Computed values

compound, space group, system, method, remark, ε(0)
ThOHI, #166, -, r2SCAN+D4, -, 11.1
Al6P3As2Sb, #25, -, DFT (PBEsol), doubtful, 11.5
MgCa3F8, #71, on the lattice of MgCd3F8, DFT (PBEsol), -, 6.8
HgMgC4N4S4, #82, -, r2SCAN meta-GGA, -, 5.4
Ca3Sr3GeO8, #12, "+3% biaxial strain in the (001) plane, other dimensions held", DFT (PBEsol), -, 23.8
NbGaBa2O6, #225, -, DFT (PBEsol), -, 32.0
Na3LiZr2Se6, C2/m, -, DFT (PBEsol), -, 36.7
CuScS2, I-42d, +2.25% shear strain between [001] and [110], r2SCAN meta-GGA, -, 10.3